Calculated properties

We ran LAK on r2SCAN geometries on Ge (Fd-3m) with Ga on 3.12% of the Ge sites (1.4×10²¹ cm⁻³) (periodic array of neutral dopants, at the undoped r2SCAN lattice, no spin-orbit coupling, conduction band edge taken at L) (remark: not checked against measurements) and found that its band velocity relative to the undoped band's (corrected for the array's band folding, at the Fermi surface) is 1.01, its spectral weight kept by the unfolded band (at the Fermi surface) is 91 %, its share of the band on Ga (at the Fermi surface) is 5.5 % and its share of the band on the replaced atom before doping (at the Fermi surface) is 3.1 %.

When a Ge dangling bond (backed by two Ge and one O) near the interface of SiO2 on Ge(001) (0.6 Å into the Ge from interface 1, total charge 0, reaction: Ge• + H2 → Ge-H + H) is calculated with r²SCAN (remark: one path at one site in one model; the released atom ends up bonded, not free; not checked against measurements), the forward barrier is 0.82 eV.

We ran ωB97X-D3(BJ) on gaseous LaCl2(NCO)⁺ (doublet, cation of: dichloro(isocyanato)lanthanum) and found that its shortest La-Cl distance (center to ligand) is 2.504 Å, its longest La-Cl distance (center to ligand) is 2.606 Å, its La-N distance is 2.401 Å, its Cl-La-Cl angle is 111 degrees, its smallest Cl-La-N angle is 62 degrees and its largest Cl-La-N angle is 109 degrees.

When gaseous SnOBr (name: bromooxotin) is calculated with B2GP-PLYP-D3(BJ)//ωB97X-D3(BJ) (remark: not checked against measurements), the vertical ionization energy is 10.01 eV, the adiabatic ionization energy (the cation is rearranged) is 8.21 eV, the vertical electron affinity is 3.07 eV, the adiabatic electron affinity is 3.47 eV and the anion vertical detachment energy is 3.86 eV.